ZnCl2 (R-3m), sheet, 1 layer / HSE06@PBE / valence band maximum below the vacuum level 8.89 eV
GaSe, neutral Se vacancy in a sheet, 36-atom cell / DFT (LDA) (remark: doubtful) / valence band maximum below the vacuum level 5.51 eV
ordered Sn0.5Ge0.5O2 (010) (Cmmm), 6.6 Å film / HSE06@PBE / valence band maximum below the vacuum level 9.05 eV
Bi3SbTe6 (Cm), freestanding sheet, 1 layer / PBE+D3(BJ) / valence band maximum below the vacuum level 5.19 eV
B3As2Sb (100) (Imm2), 6.9 Å film / DFT-PBE / valence band maximum below the vacuum level 5.08 eV
SnSi2Ge3 (010) (Imm2), 18.2 Å film, hydrogen-capped / DFT-r2SCAN / valence band maximum below the vacuum level 4.24 eV
MgSiO3 (001) (C2/m), 22.1 Å film / DFT-PBEsol / valence band maximum below the vacuum level 6.08 eV
PbCdSTe (11-20) (R3m), 6.4 Å film / DFT-PBE / valence band maximum below the vacuum level 5.05 eV